Simulation summary

compound  symmetry  system  theory  remark  result  experiment
Mg2GeHfO6  R3  Ga atom occupying a Hf lattice site, substitution level 1/4  GGA-PBEsol  -  substitution energy 6.62 eV  -
hexagonal close-packed ruthenium (10-10)  -  thickness t = 7.0 Å  GGA-PBEsol  -  work function 4.91 eV  work function 4.6 eV (single crystal, (10-10) face, recommended from several methods)
In3Te2S  -  sheet  GGA-PBEsol  doubtful: the cell and its end members may not have kept one structure  energy of mixing from InTe and InS as such sheets 6.321 meV/atom  -
full-Heusler NbFe2Al  Fm-3m  Mo substituting for Nb, 1 in 8  GGA-PBE  doubtful  net spin moment of the cell 0.454 μB; largest spin moment on one atom 0.047 μB  -
GaInSb2  P3m1  -  GGA-PBEsol  -  lattice constant a 4.443 Å; lattice constant c 7.339 Å; density 5.667 g/cm³; mean distance to the nearest neighbour 2.694 Å; shortest distance between two atoms 2.655 Å  -
Al2CuNi (110)  P4/mmm  thickness t = 4.1 Å  GGA-PBEsol  doubtful: it includes the strain energy of another functional's geometry  surface energy 1.54 J/m2  -
Pb5S4Se (100)  I4/mmm  thickness t = 8.3 Å  LDA  -  ionization energy 4.75 eV  -
Ga5AlP2As4  Pm  -  HSE06@PBE  -  calculated widest gap near the Fermi level 1.850 eV; calculated gap between filled and empty levels 1.850 eV  -
In2SeS  P3m1  neutral In vacancy (site 3 of 4), 32-atom cell  LDA  -  calculated gap between filled and empty levels 0.000 eV  -
NiIrSi2  Pmc21  -  GGA-PBE  without LO-TO splitting  highest zone-center phonon frequency 424 cm-1  -
Cd2HgSTe2  P3m1  -  r²SCAN  -  lattice constant a 4.487 Å; lattice constant c 10.98 Å  -
Al2SrSi2  P-3m1  K atom occupying a Sr lattice site, substitution level 1/6  GGA-PBE  -  lattice constant a 4.189 Å; lattice constant c 7.570 Å; mean distance from the doped site to its 6 nearest neighbours 3.246 Å; change in volume per atom 0.976 %  -
Pb4TeSe3  Pm-3m  -  LDA  -  volume 28.3 Å³/atom  -
CaAgP  P-62m  -  LDA  -  formation energy -0.86 eV/atom  -
Al6GaPAs6  Imm2  neutral Al-site vacancy (site 3 of 6), 28-atom simulation cell, with respect to the elemental phases  GGA-PBE  -  formation energy 3.79 eV  -
NbTaZr2N4  Pmm2  Pb atom occupying a Nb lattice site, substitution level 1/4  r²SCAN  -  lattice constant a 3.114 Å; lattice constant b 5.570 Å; lattice constant c 5.372 Å; mean distance from the doped site to its 6 nearest neighbours 2.440 Å; change in volume per atom 3.078 %  -
Hg5Se4Te  I-4m2  (100) surface, 6.6 Å film  PBEsol+D3  -  ionization energy 5.16 eV  -
FeSi-type AlPt (001)  -  thickness t = 7.4 Å  GGA-PBE  -  density of states within about 0.2 eV of the Fermi level 0.323 states/eV per atom  -
Ti3ZrO8 (100)  Cmmm  thickness t = 9.9 Å  PBE0  -  calculated smallest direct gap 3.733 eV  -
Al4GaP4As  Cm  neutral Al-site vacancy (site 1 of 4), 30-atom simulation cell, with respect to the elemental phases  SevenNet-0 (machine-learned potential)  -  formation energy 3.36 eV  -
NbZrN2  P4/mmm  -  GGA-PBE  -  volume 11.4 Å³/atom  -
PtTiSi2 (100)  Pmn21  thickness t = 6.0 Å  GGA-PBEsol  -  density of states within about 0.2 eV of the Fermi level 0.623 states/eV per atom  -
NbGe2 (niobium digermanide)  P3212  neutral Nb-site vacancy, 27-site supercell, μ_Nb at the Nb-rich limit  MS2  doubtful: it includes the strain energy of another functional's geometry  formation energy 3.14 eV  -
Ti2NbMoAl12  Pmmm  Ge substituting for Al (site 5 of 6), 1 in 24  GGA-PBEsol  -  density of states within about 0.4 eV of the Fermi level 0.301 states/eV per atom  -
galena (lead sulfide)  Fm-3m  (001) surface, thickness t = 8.9 Å  LDA  doubtful: it includes the strain energy of another functional's geometry  surface energy 0.38 J/m2  -
MoNbSe4  Cm  -  r2SCAN+rVV10  -  density of states within about 0.2 eV of the Fermi level 0.516 states/eV per atom  -
LiGaS2 (lithium thiogallate)  R3m  (11-20) surface, thickness t = 7.2 Å  HSE06@PBE  -  electron affinity 3.09 eV  -
gamma′-Co3Nb (111)  -  thickness t = 8.3 Å  GGA-PBEsol  -  work function 4.97 eV  -
Pt4GeSi  C2/m  In atom occupying a Si lattice site, substitution level 1/4  GGA-PBEsol  -  density of states within about 0.4 eV of the Fermi level 0.298 states/eV per atom  -
SnGeS4  P2/m  -  PET-MAD-S 1.6+D3(BJ) (machine-learned potential)  -  shear modulus (Hill average) 22.21 GPa; Young's modulus (Hill average) 56.58 GPa; Poisson's ratio (Hill average) 0.274  -
TaN (tantalum nitride)  P63/mmc  W atom occupying a Ta lattice site (site 1 of 2), substitution level 1/16  GGA-PBE  -  density of states within about 0.4 eV of the Fermi level 0.254 states/eV per atom  -
SbNbS4  P3m1  Ti atom occupying a Nb lattice site, substitution level 1/4  SevenNet-l3i5 (machine-learned potential)  doubtful: it includes the strain energy of another functional's geometry  substitution energy -1.04 eV  -